the reaction SiHI2* → SiI2* + H* on Si-terminated PtSi(011) (axes b < a < c) was studied in harmonic transition-state theory on rev-vdW-DF2 (remark: this method missed its lab check on barriers), where its log10(k_1/s⁻¹), forward step, T = 200 °C equals 8.8, its log10(k_1/s⁻¹), forward step, T = 300 °C equals 9.5, its log10(k_1/s⁻¹), forward step, T = 400 °C equals 10.1 and its lg(k_rev/s⁻¹) at 300 °C, site-normalised, unit coverages equals 5.9. the reaction Me-amd* → CH3NC(CH3)NCH2* + H* on Al/Ni-terminated NiAl(110) (Me-amd: N,N'-dimethylacetamidinate) was studied in harmonic transition-state theory on RPBE//rev-vdW-DF2, where its log10(k_1/s⁻¹), forward step, T = 200 °C equals -0.9, its log10(k_1/s⁻¹), forward step, T = 300 °C equals 1.4, its log10(k_1/s⁻¹), forward step, T = 400 °C equals 3.1 and its lg(k_rev/s⁻¹) at 300 °C, site-normalised, unit coverages equals 5.8.